First-principles data

Within r2SCAN with HSE06 band edges, the terbium/InAlP₂(110) interface (remark: this method failed a lab check: a barrier's change between two contacts on one III–V crystal; this method failed a lab check: a barrier's change between two nitrides or other such compounds on Si or Ge; 4f levels left out) is found to have a Schottky barrier height for electrons of 0.91 eV and a Schottky barrier height for holes of 1.33 eV.

W(110) on YVO4(100) (zircon structure) was studied in r2SCAN+rVV10 with HSE06 band edges (remark: the interface didn't stay intact), where its Schottky barrier height for electrons equals 0.34 eV.

ruthenium(0001) on top of corundum-type indium oxide (0001) was studied in r2SCAN+rVV10 with HSE06 band edges, where its Schottky barrier height for electrons equals -0.09 eV.

Within r2SCAN+rVV10 with HSE06 band edges, Ag₃Sn(001) [Pmmn] on a samarium oxysulfide (011̄1) [P3̄m1] substrate (remark: this method failed a lab check: a barrier's change between two metals on one substrate; 4f levels left out) is found to have a Schottky barrier height for electrons of 1.49 eV and a Schottky barrier height for holes of 2.45 eV.

Ti2Ga on AlGaN2(10-10) was studied in r2SCAN with HSE06 band edges (remark: this method failed its lab check), where its Schottky barrier height for electrons equals 1.36 eV and its Schottky barrier height for holes equals 2.83 eV.

nickel(II) sulfide (101̄1) [R3m] on a manganese titanate (011̄2) [R3̄] substrate was studied in r2SCAN+rVV10 with HSE06 band edges (remark: this method failed a lab check: a barrier's change between two metals on one substrate), where its Schottky barrier height for electrons equals 1.77 eV and its Schottky barrier height for holes equals 1.58 eV.

Within r2SCAN with HSE06 band edges, the rhodium/aluminum antimonide (110) interface (remark: this method failed a lab check: a barrier's change between two contacts on one III–V crystal; this method failed a lab check: a barrier's change between two nitrides or other such compounds on Si or Ge) is found to have a Schottky barrier height for electrons of 1.06 eV and a Schottky barrier height for holes of 0.52 eV.

rhodium(111) [Fm3̄m] on a barium nickelate (101̄0) [P6₃/mmc] substrate was studied in r2SCAN+rVV10 with HSE06 band edges (remark: this method failed a lab check: a barrier's change between two metals on one substrate), where its Schottky barrier height for electrons equals 0.46 eV and its Schottky barrier height for holes equals 2.74 eV.